Simulation summary

[HSE12s] IrRh2Ga3 (P4/mmm, tetragonal): electronic density of states near the Fermi level (within about 0.4 eV) = 0.301 states/eV per atom